Calculations on RaSeSrTe [R3m] with r2SCAN yield a ⟨ε_∞⟩ of 5.019, a n_∞ (orientational average) of 2.240 and a birefringence Δn (n_e − n_o) of 0.010.
With PBEsol, we obtain for CuRbS [I4/mmm] (starting from the I4̄m2 structure) a ⟨ε_∞⟩ of 3.547, a n_∞ (orientational average) of 1.883 and a birefringence Δn (n_e − n_o) of -0.239.
Calculations on LiS₃V [Cm] with PBEsol (remark: doubtful) yield a ⟨ε_∞⟩ of 7.270 and a n_∞ (orientational average) of 2.696.
Calculations on Cd3ZnTe4 [R3m] with r2SCAN (remark: doubtful) yield a ⟨ε_∞⟩ of 7.664 and a n_∞ (orientational average) of 2.768.
With PBEsol+D3(BJ)-ATM, we obtain for Br₄Cu₂Zn [P4̄2m] (remark: doubtful) a ⟨ε_∞⟩ of 5.058 and a n_∞ (orientational average) of 2.249.
With PBEsol, we obtain for Ca₂IO₆Rb [R3̄] a ⟨ε_∞⟩ of 3.252, a n_∞ (orientational average) of 1.803 and a birefringence Δn (n_e − n_o) of 0.056.
Calculations on Ag₂O₅Sc₂Se₂Sr₃ [I4/mmm] with PBEsol (remark: doubtful) yield a ⟨ε_∞⟩ of 6.059 and a n_∞ (orientational average) of 2.462.
Calculations on SrNiSeO6 [P312] (at 2 GPa) with PBEsol (remark: doubtful) yield a ⟨ε_∞⟩ of 5.967 and a n_∞ (orientational average) of 2.443.
With PBEsol, we obtain for Mg2HgZnTe3Se [Pm] (remark: doubtful) a ⟨ε_∞⟩ of 8.249 and a n_∞ (orientational average) of 2.872.
Calculations on CaCdP₄Sn₂ [I4̄] with r2SCAN+D3(BJ)-ATM (remark: doubtful) yield a ⟨ε_∞⟩ of 8.951 and a n_∞ (orientational average) of 2.992.
With AK13, we obtain for ordered Mg₀.₂₅Zn₀.₇₅Te₀.₇₅Se₀.₂₅ [Amm2] a ⟨ε_∞⟩ of 6.012 and a n_∞ (orientational average) of 2.452.
With PBEsol, we obtain for Ga₂N₄SnZn [I4̄] (remark: doubtful) a ⟨ε_∞⟩ of 7.306, a Tr(κ_L)/3 at 300 K of 61.26 W/(m·K), a phonon thermal conductivity κ_ph in the plane normal to c at 300 K of 61.04 W/(m·K), a κ_L along the c axis at 300 K of 61.69 W/(m·K), an average κ_L at 300 K (isotopically pure) of 68.98 W/(m·K) and a n_∞ (orientational average) of 2.703.
With PBEsol, we obtain for ordered Sr₀.₅Ca₀.₅CO₃ [R3̄] a ⟨ε_∞⟩ of 2.739, a n_∞ (orientational average) of 1.655 and a birefringence Δn (n_e − n_o) of -0.185.
Calculations on Cd₂Se₃Zn [P3m1] with r2SCAN (remark: doubtful) yield a ⟨ε_∞⟩ of 6.583 and a n_∞ (orientational average) of 2.566.
Calculations on CsRbTe [F4̄3m] with r2SCAN yield a ⟨ε_∞⟩ of 3.249, a n_∞ (orientational average) of 1.802 and a birefringence Δn (n_e − n_o) of 0.000.
With PBEsol, we obtain for ordered Mg₀.₂₅Cd₀.₂₅Zn₀.₅S₀.₇₅Se₀.₂₅ [Cm] a ⟨ε_∞⟩ of 5.862 and a n_∞ (orientational average) of 2.421.
With r2SCAN, we obtain for Ge₃O₈Zn₂ [C2/m] a ⟨ε_∞⟩ of 3.729 and a n_∞ (orientational average) of 1.931.
Calculations on Mg₃O₈V₂ [Cmce] with r2SCAN+D3(BJ) yield a ⟨ε_∞⟩ of 3.559 and a n_∞ (orientational average) of 1.887.
With LDA, we obtain for LuO₄P [P4/nbm] a ⟨ε_∞⟩ of 3.750, a n_∞ (orientational average) of 1.937 and a birefringence Δn (n_e − n_o) of -0.020. Measurements on LuO4P (I41/amd) find a refractive index of 1.675 (at 589 nm, in the basal plane).
Calculations on ordered Ba₀.₅Ca₀.₅HOAt [Cm] with PBEsol yield a ⟨ε_∞⟩ of 3.973 and a n_∞ (orientational average) of 1.993.
Calculations on Sr4PbTe4Se [Cm] with r2SCAN yield a ⟨ε_∞⟩ of 6.796 and a n_∞ (orientational average) of 2.607.
With r2SCAN, we obtain for NNbO₂Pb [I4cm] a ⟨ε_∞⟩ of 7.155 and a n_∞ (orientational average) of 2.675.
With PBEsol, we obtain for BeHgMg₂Te₆Zn₂ [C2] (strained +2.25% in shear between [100] and [010]) (remark: doubtful) a ⟨ε_∞⟩ of 8.304 and a n_∞ (orientational average) of 2.882.
Calculations on Ba₅N₂S₂ [C2/m] with PBEsol (remark: doubtful) yield a ⟨ε_∞⟩ of 7.016 and a n_∞ (orientational average) of 2.649.
With PBEsol, we obtain for ordered Mg₀.₄Cd₀.₂Zn₀.₄Se [R3m] (biaxially strained by +1% in the (0001) plane) (remark: doubtful) a ⟨ε_∞⟩ of 6.398 and a n_∞ (orientational average) of 2.530.
With PBEsol, we obtain for BaBi₂Sr₂ [P3̄m1] (same cell size and shape as BaSr₂Sb₂) (remark: doubtful) a ⟨ε_∞⟩ of 11.51 and a n_∞ (orientational average) of 3.392.
Calculations on Rb2Li4PSb [Pmm2] with PBEsol (remark: doubtful) yield a ⟨ε_∞⟩ of 6.265 and a n_∞ (orientational average) of 2.503.
With SG4, we obtain for F₆PbPd [R3̄] a ⟨ε_∞⟩ of 3.790 and a n_∞ (orientational average) of 1.947.
Calculations on ordered BeZnSe₀.₅S₁.₅ [Cm] with PBEsol yield a ⟨ε_∞⟩ of 5.979 and a n_∞ (orientational average) of 2.445.
With r2SCAN+D4, we obtain for Ba₂S₂Se [Cmc2₁] a ⟨ε_∞⟩ of 5.929 and a n_∞ (orientational average) of 2.435.
Calculations on ordered CoPSe₀.₅S₀.₅ [P2₁] with PBEsol+U yield a ⟨ε_∞⟩ of 18.52 and a n_∞ (orientational average) of 4.303.
With r2SCAN+D3(BJ)-ATM, we obtain for AsCa₂ClS₂Zn₂ [Imm2] (remark: doubtful) a ⟨ε_∞⟩ of 6.963 and a n_∞ (orientational average) of 2.639.